- α-zirconium in P6_3/mmc: PBEsol ρλ along the c-axis 9.360 10⁻¹⁶ Ω m²